First-principles data

formula & space group & theory & formation energy [eV/atom] \\
\hline
Al2MgTe4 & R-3m & r2SCAN+rVV10 & -0.7 \\
Sb2SrZn & P4/nmm & r²SCAN & -0.7 \\